Computed values

Ti2ZnN MAX phase, tantalum on the titanium site (Ta(Ti)), substituted fraction x = 1/16 by r2SCAN meta-GGA -> energy of substitution 0.97 eV
ordered Sn0.125Ge0.25Si0.625 (Pm), carbon on the germanium site (C(Ge)) (next to 3 Si and 1 Sn), substituted fraction x = 1/8 by DFT (PBEsol) -> energy of substitution 1.44 eV
tantalum tungsten carbide (TaWC) (P-3m1), niobium on the tantalum site (Nb(Ta)) (site 2 of 2), doped with 25% niobium by MN12-SX -> density of states N(E) averaged over approximately EF ± 0.4 eV 0.272 states/eV per atom
sphalerite (zinc sulphide), palladium on the zinc site (Pd(Zn)), substituted fraction x = 1/16 by HSE06 hybrid DFT -> net spin magnetisation per cell 2 μ_B, largest local spin magnetic moment μ_spin 0.997 μ_B
ilmenite-type nickel(II) titanate, molybdenum on the titanium site (Mo(Ti)), doped with 7.14% molybdenum by r2SCAN meta-GGA (remark: not the ground state; doubtful) -> a-axis length 5.028 angstrom, unit cell dimension c 13.76 angstrom, mean dopant-site bond length (CN = 6) 2.014 angstrom, ΔV_atom/V_atom 0.347 %
Mg5Bi, (10-10) film, about 8 Å thick ({11-20} on the underlying hexagonal axes), with Al for the outermost Mg by r2SCAN meta-GGA -> workfunction 3.74 eV
V6WMo (P4/mmm), neutral V vacancy (site 3 of 3), 32-atom cell, from the pure elements by HSE06 hybrid DFT (remark: doubtful: it includes the strain energy of another functional's geometry) -> formation energy E_f 2.94 eV
LiV3O8 (P21/m), neutral O vacancy (site 7 of 8), 48-atom cell by r2SCAN meta-GGA -> net spin magnetisation per cell 2 μ_B, largest local spin magnetic moment μ_spin 0.865 μ_B
hafnium tantalum carbide (HfTa5C5) (C2/m), neutral tantalum monovacancy (V(Ta)) (site 1 of 3), supercell of 33 atoms by DFT (PBEsol) -> density of states N(E) averaged over approximately EF ± 0.4 eV 0.295 states/eV per atom
TiWRu3Co3 intermetallic (P4mm), neutral titanium-on-cobalt antisite (Ti(Co)) (next to 6 Co, 2 Ru, 2 Ti and 2 W), 32-atom cell, μi = μi(pure element) by MACE-MPA-0 (machine-learned potential) -> formation energy E_f 0.11 eV
zirconium titanium vanadium nitride (ZrTi2VN4) (R-3m) by r2SCAN meta-GGA -> a-axis length 3.035 angstrom, unit cell dimension c 29.74 angstrom, density 6.171 g/cm³, avg. NN distance rNN 2.128 angstrom, shortest nearest-neighbor distance 2.101 angstrom
Ba2In3Ga4Sn intermetallic (P-4m2), neutral gallium monovacancy (V(Ga)) (site 3 of 3), supercell of 30 atoms by r2SCAN meta-GGA -> avg. 1NN radial relaxation around the defect (+ outward, − inward) -0.134 angstrom, greatest distance moved by any host atom 0.218 angstrom
Pb2OF2 (P4_2/nmc) by r2SCAN meta-GGA -> formation energy per atom -2.05 eV per atom
titanium tungsten oxide (Ti7WO16) (P1) by HSE06 hybrid DFT -> computed bandgap 0.73 eV
magnesium lanthanum platinum germanide (MgLaPtGe2) (I-4m2) by vdW-DF-cx -> density of states N(E) averaged over approximately EF ± 0.4 eV 0.264 states/eV per atom
WRh3 intermetallic (Pmmn), (100)-oriented surface, film 10.8 angstroms in thickness by DFT-LDA -> density of states N(E) averaged over approximately EF ± 0.2 eV 1.073 states/eV per atom
Pb2Sn2SeTe3 (R-3m), neutral H interstitial, 32-atom cell, from the pure elements by r²SCAN+rVV10 -> formation energy E_f 1.41 eV
potassium gold selenide (KAuSe2) (P4/mbm), neutral selenium monovacancy (V(Se)), supercell of 32 atoms by HSE06 hybrid DFT -> computed largest energy gap near the Fermi level 0.633 eV, computed energy gap between occupied and unoccupied states 0.633 eV
Ga5AlAs2Sb4 (Pmm2), neutral Cu interstitial, 24-atom cell, from the pure elements by WC (remark: doubtful: it includes the strain energy of another functional's geometry) -> formation energy E_f 1.55 eV
hafnium germanide (Hf2Ge) (I4/mcm), barium on the hafnium site (Ba(Hf)), substituted fraction x = 1/16 by HISS -> density of states N(E) averaged over approximately EF ± 0.4 eV 0.399 states/eV per atom
ordered ZnS0.2Te0.8(100) slab (Imm2), film 4.2 angstroms in thickness by DFT-LDA (remark: doubtful: it includes the strain energy of another functional's geometry) -> surface energy γ 0.35 J/m^2
Cu (R-3m), (0001) surface, 12.4 Å film by rev-vdW-DF2 (remark: doubtful: the k-mesh, or the interpolation on it, may be too coarse) -> workfunction 5.17 eV; vs experimental value: Cu (phase not stated): work function 4.48 eV (mean of literature values, surface cleanliness less certain)
ordered Sr2Mo0.5W0.5O4 (Cmmm) by DFT (PBEsol) -> net spin moment 0.08 μB/atom
CaZnAsCl (R-3m) by HSEsol -> electron band mass 0.17 m₀